Computed values

| formula | symmetry | case | theory | remark | static dielectric constant |
|---|---|---|---|---|---|
| monoclinic NaLi$_{3}$Sr$_{2}$S$_{4}$ | Cm | - | r2SCAN | - | 9.2 |
| orthorhombic Zn$_{2}$SbN$_{3}$ | Cmc2$_{1}$ | at the lattice parameters of Zn$_{2}$PN$_{3}$ | PBEsol | doubtful | 11.0 |